DD-PBE0 on HSE06 geometries gives Cl on O's site next to Y on Zr's site in monoclinic ZrO2 [P21/c] (charge -1, spin 1/2, on the O site with 3 Zr at a mean 2.09 Å, about C1 symmetry) a total chlorine spin population of 0.01 electrons, a total oxygen spin population of 0.28 electrons, a total yttrium spin population of 0.00 electrons and a total zirconium spin population of 0.70 electrons.